Simulation summary

Within LDA, AlRhCaSi₂ [I-4m2, No. 119] is found to have a density of states within about 0.2 eV of the Fermi level of 0.317 states/eV per atom.